Computed values

* γ-Nb$_{5}$Si$_{3}$, point defect Rh$_\text{Si}$, 1-in-12 replacement: DFT (PBEsol) density of electronic states g(E) within roughly 0.4 eV on either side of the Fermi level 0.703 states/eV per atom
* La$_{2}$Ir$_{3}$AgSb$_{4}$ (P-4m2), point defect Pt$_\text{Ir}$ (4-fold site), 1-in-12 replacement: HSE06 hybrid DFT density of electronic states g(E) within roughly 0.4 eV on either side of the Fermi level 0.333 states/eV per atom
* La$_{2}$GaAl$_{7}$ (P4mm), point defect Ga$_\text{i}$ (q = 0), supercell of 30 atoms: DFT-LDA density of electronic states g(E) within roughly 0.4 eV on either side of the Fermi level 0.470 states/eV per atom
* SnSi$_{3}$CGe$_{3}$ (Pm), point defect P$_\text{Ge}$ (site 3 of 6), 1-in-12 replacement: BEEF-vdW density of electronic states g(E) within roughly 0.4 eV on either side of the Fermi level 0.112 states/eV per atom
* Lu$_{5}$Ir$_{2}$ (C2/c): r2SCAN meta-GGA density of electronic states g(E) within roughly 0.4 eV on either side of the Fermi level 0.795 states/eV per atom
* In$_{7}$N$_{2}$P$_{2}$Sb$_{3}$ (R3m), point defect Va$_\text{In}$ (q = 0) (site 1 of 7), supercell of 42 atoms: HISS density of electronic states g(E) within roughly 0.4 eV on either side of the Fermi level 0.141 states/eV per atom
* TaCo$_{4}$Ag (F-43m), point defect Au$_\text{Ag}$, 1-in-4 replacement: HSE06 hybrid DFT (remark: doubtful: the cells may be in different spin or electronic states, so their differences needn't come from the stated change) density of electronic states g(E) within roughly 0.4 eV on either side of the Fermi level 0.360 states/eV per atom, spin polarization near E$_{F}$ -20.73 %, M$_{tot}$ per cell 23.95 μ_B, largest local spin magnetic moment μ$_{spin}$ 1.918 μ_B
* CuAl2O4 (Fd-3m), Cl substituting for O, 1 in 16: DFT (PBEsol) density of electronic states g(E) within roughly 0.4 eV on either side of the Fermi level 0.445 states/eV per atom, spin polarization near E$_{F}$ -58.41 %, M$_{tot}$ per cell 3 μ_B, largest local spin magnetic moment μ$_{spin}$ 0.557 μ_B